First-principles data

Formula & System & Functional & Remark & Result \\
\hline
RuO$_4$* dissociation to RuO$_3$* + O* on H/Ru(10$\bar{1}$5) with 14.8 H atoms/nm² & surface cell area 1.35 nm² & rev-vdW-DF2 & this method missed its lab check on clean surfaces' barriers; the layer rearranges into a higher form than its reference, and a lower one may exist; the layer has a lower arrangement that the search missed; further bonds break past the saddle & E$_{TS}$ − E$_{IS}$, with the adsorbed reactant as initial state 0.32 eV \\
Hf(NH3)F2* → HfF2* + NH3* on Hf/N-terminated HfN(100) & - & r²SCAN+rVV10//rev-vdW-DF2 & the same calculation in rev-vdW-DF2 missed its lab check & E$_{TS}$ − E$_{IS}$, with the adsorbed reactant as initial state 1.01 eV \\
dissociation of adsorbed Rh(CH$_2$CHCH) into Rh* and CH$_2$CHCH* on Rh(100) & - & rev-vdW-DF2 & this method missed its lab check & E$_{TS}$ − E$_{IS}$, with the adsorbed reactant as initial state 0.26 eV \\
the reaction Cu(hfac)(vtms)* → Cu(hfac)* + vtms* on Al-terminated θ-CuAl2(001) precovered with 13.7 H per nm² & 1.83 nm² cell, hfac: hexafluoroacetylacetonate, vtms: vinyltrimethylsilane, SiC5H12 & rev-vdW-DF2 & this method missed its lab check on clean surfaces' barriers; the surface itself rearranges; the layer rearranges into a higher form than its reference, and a lower one may exist; it may split as it lands; the barrier may be far too high, as the path may not begin at the reactant's lowest pose; the saddle has no imaginary mode on a rigid slab; may include a further rebuilding of the surface; further bonds break past the saddle & E$_{TS}$ − E$_{IS}$, with the adsorbed reactant as initial state 1.34 eV \\
reaction Ti(C6H6)2* → Ti(cyclo[CCHCHCHCHCH])(C6H6)* + H* on Si-terminated C54-TiSi2(111) precovered with 7.7 CH3 per nm² & surface cell area 1.82 nm² & RPBE//rev-vdW-DF2 & the surface itself rearranges; the layer rearranges into a higher form than its reference, and a lower one may exist; the barrier may be too low, as DFT didn't follow the whole path; the reactant is unbound in this method, so this means little & E$_{TS}$ − E$_{IS}$, with the adsorbed reactant as initial state 4.13 eV \\
decomposition RuH* ⟶ Ru* + H* over Al/Ru-terminated RuAl(110) & - & RPBE//rev-vdW-DF2 & - & E$_{TS}$ − E$_{IS}$, with the adsorbed reactant as initial state 0.13 eV \\
CH$_2$CCH(ads) → CH$_2$C(ads) + CH(ads) on Ni$_2$Al$_3$(10$\bar{1}$1) with Al termination & - & r²SCAN+rVV10//rev-vdW-DF2 & the same calculation in rev-vdW-DF2 missed its lab check; a much lower path may exist & E$_{TS}$ − E$_{IS}$, with the adsorbed reactant as initial state 2.04 eV \\
AlCl–Cl bond-breaking step AlCl$_2$* → AlCl* + Cl* on Al-terminated D023-ZrAl$_3$(110) & - & RPBE//rev-vdW-DF2 & - & E$_{TS}$ − E$_{IS}$, with the adsorbed reactant as initial state 0.23 eV \\
the reaction Ir(C2H4)2(acac)* → Ir(CH3C(O)CC(CH3)O)(C2H4)2* + H* on Ir(111) precovered with 2.5 acac per nm² & 1.61 nm² cell, acac: acetylacetonate & r²SCAN+rVV10//rev-vdW-DF2 & the same calculation in rev-vdW-DF2 missed its lab check on clean surfaces' barriers; the barrier may be far too high, as the path may not begin at the reactant's lowest pose & E$_{TS}$ − E$_{IS}$, with the adsorbed reactant as initial state 0.70 eV \\
AlH(CH$_3$)I* → AlHI* + CH$_3$* on the Al/Cu-terminated η2-CuAl(001) surface, indexed with b < c < a & - & rev-vdW-DF2 & this method missed its lab check & E$_{TS}$ − E$_{IS}$, with the adsorbed reactant as initial state 0.79 eV; E$_{TS}$ − E(gas-phase reactant) -1.40 eV \\
elementary step Si(CH$_3$)$_2$(N(C(CH$_3$)(NCH$_3$))(CH$_3$))* → Si(CH$_3$)(N(C(CH$_3$)(NCH$_3$))(CH$_3$))* + CH$_3$* on a Co(0001) slab & - & RPBE//rev-vdW-DF2 & - & E$_{TS}$ − E$_{IS}$, with the adsorbed reactant as initial state 0.89 eV \\
SiH$_2$Cl$_2$* → SiHCl$_2$* + H*, Co/Si-terminated CoSi(100), 3.2 Me-amd nm⁻² precoverage & 1.56 nm² cell, Me-amd: N,N'-dimethylacetamidinate & r²SCAN+rVV10//rev-vdW-DF2 & the same calculation in rev-vdW-DF2 missed its lab check on clean surfaces' barriers; it may split as it lands; the layer has a lower arrangement that the search missed; only an estimate, as no saddle converged; the slab's lower magnetic state isn't used; the top lies below the separated reactants or products & E$_{TS}$ − E$_{IS}$, with the adsorbed reactant as initial state -0.28 eV \\